First-principles data

Q: What does PBE+D3(BJ) give for anti-Ruddlesden-Popper Ca$_4$Sb$_2$O in #139 (+1.6% biaxial strain parallel to (001))?
A: The conduction-band effective mass is 0.21 mₑ.

Q: What does DFT (PBE) give for ordered Hf$_{0.75}$Ti$_{0.25}$N in #11 (+2.4% biaxial strain parallel to (100))?
A: The D(E) averaged from about 0.4 eV below to about 0.4 eV above E$_F$ is 0.329 states/eV per atom.

Task: estimate the DFT (PBE) result for a free-standing 2D crystal of MoSSe (uniaxial ΔL/L$_0$ = +2% along the in-plane direction orthogonal to a shortest lattice vector) (remark: doubtful).
Answer: ionisation energy 6.02 eV

Q: What does HSE06@PBE give for HfZrS$_2$Se$_2$ in #6?
A: The computed min. direct gap is 1.458 eV.